Within DFT-HSE06, PuTh3N6 (space group P-1, triclinic) is found to have a theoretical minimum direct band gap of 1.96 eV.
C14H18N4O12Zn (space group P-1, triclinic) was studied in r2SCAN+rVV10, where its theoretical minimum direct band gap equals 2.59 eV.
TlRb3S3 (space group C2/m, monoclinic) was studied in DFT-HSE06, where its theoretical minimum direct band gap equals 2.86 eV, its bandgap calculated with spin–orbit coupling (SOC) equals 2.85 eV and its theoretical SOC-corrected minimum direct gap equals 2.85 eV.
Within DFT-HSE06, NbRhBa2O6 (space group P6_3/mmc, hexagonal) is found to have a theoretical minimum direct band gap of 3.14 eV and a bandgap calculated with spin–orbit coupling (SOC) of 2.97 eV.
Within DFT-HSE06, In2K4Si8O21 (space group P2_1/c, monoclinic) is found to have a theoretical minimum direct band gap of 5.76 eV and a bandgap calculated with spin–orbit coupling (SOC) of 5.75 eV.
NpCrSr2O6 (space group I4/m, tetragonal) was studied in DFT-HSE06, where its theoretical minimum direct band gap equals 3.13 eV.
PuBiLi2S4 (space group P2/m, monoclinic) was studied in DFT-HSE06, where its theoretical minimum direct band gap equals 2.23 eV.
TiSc2Na2Se6 (space group C2/m, monoclinic) was studied in DFT-HSE06, where its theoretical minimum direct band gap equals 1.65 eV, its bandgap calculated with spin–orbit coupling (SOC) equals 1.18 eV and its theoretical SOC-corrected minimum direct gap equals 1.49 eV.
Within DFT-HSE06, PaBa2KS5 (space group Immm, orthorhombic) is found to have a theoretical minimum direct band gap of 2.62 eV, a bandgap calculated with spin–orbit coupling (SOC) of 2.40 eV and a theoretical SOC-corrected minimum direct gap of 2.49 eV.
double perovskite RuGdSr2O6 was studied in DFT-HSE06, where its theoretical minimum direct band gap equals 2.36 eV.
Within DFT-HSE06, Ba2PtF6 (space group Cmce) is found to have a theoretical minimum direct band gap of 4.66 eV, a bandgap calculated with spin–orbit coupling (SOC) of 4.44 eV and a theoretical SOC-corrected minimum direct gap of 4.44 eV.
K2PtAs2Se6 (space group P-3) was studied in DFT-HSE06, where its theoretical minimum direct band gap equals 1.72 eV, its bandgap calculated with spin–orbit coupling (SOC) equals 1.32 eV and its theoretical SOC-corrected minimum direct gap equals 1.74 eV.
Within DFT-HSE06, Zn2CuSeO6 (space group C2/c, monoclinic) is found to have a theoretical minimum direct band gap of 2.78 eV.
Al2BaTe4 (space group Cccm, orthorhombic) was studied in DFT-HSE06, where its theoretical minimum direct band gap equals 2.40 eV, its bandgap calculated with spin–orbit coupling (SOC) equals 2.03 eV and its theoretical SOC-corrected minimum direct gap equals 2.31 eV.
NaCs2BAs2 (space group C2/m, monoclinic) was studied in DFT-HSE06, where its theoretical minimum direct band gap equals 2.45 eV and its bandgap calculated with spin–orbit coupling (SOC) equals 2.17 eV.
Within r2SCAN+rVV10, Hg2Cs2P2Se6 (space group C2/m, monoclinic) is found to have a theoretical minimum direct band gap of 0.90 eV and a bandgap calculated with spin–orbit coupling (SOC) of 0.92 eV.
Ga3PTe3 (space group Cm, monoclinic) was studied in DFT-HSE06, where its theoretical minimum direct band gap equals 0.44 eV, its bandgap calculated with spin–orbit coupling (SOC) equals 0.35 eV and its theoretical SOC-corrected minimum direct gap equals 0.35 eV.
ZrY2Cs2Se6 (space group C2/m, monoclinic) was studied in r2SCAN+rVV10, where its theoretical minimum direct band gap equals 2.21 eV.
Within DFT-HSE06, AuSr2O2Cl (space group R-3m, rhombohedral) is found to have a theoretical minimum direct band gap of 3.90 eV, a bandgap calculated with spin–orbit coupling (SOC) of 3.73 eV and a theoretical SOC-corrected minimum direct gap of 3.73 eV.
MnRa2B6O12 (space group R-3, rhombohedral) was studied in DFT-HSE06, where its theoretical minimum direct band gap equals 5.12 eV and its bandgap calculated with spin–orbit coupling (SOC) equals 4.88 eV.
CaFeGe2O6 (space group P21/c) was studied in DFT-HSE06, where its theoretical minimum direct band gap equals 2.30 eV.
Within DFT-HSE06, Hg3RbF7 (space group C2/m, monoclinic) is found to have a theoretical minimum direct band gap of 3.16 eV, a bandgap calculated with spin–orbit coupling (SOC) of 2.82 eV and a theoretical SOC-corrected minimum direct gap of 3.05 eV.
TiMgSiO5 (space group P1, triclinic) was studied in DFT-r2SCAN, where its theoretical minimum direct band gap equals 3.34 eV.
PbSr5S6 (space group C2/m, monoclinic) was studied in DFT-HSE06, where its theoretical minimum direct band gap equals 3.66 eV, its bandgap calculated with spin–orbit coupling (SOC) equals 3.36 eV and its theoretical SOC-corrected minimum direct gap equals 3.57 eV.